formula; symmetry; case; theory; calculated smallest valence-to-conduction band gap at the same k-point [eV]
InGaAlP3; P3m1; -; HSE06@PBE; 1.946
vacancy-ordered double perovskite rubidium hexabromostannate(IV); -; (111) surface plane, 18.4-Å-thick slab; DFT (r2SCAN); 1.830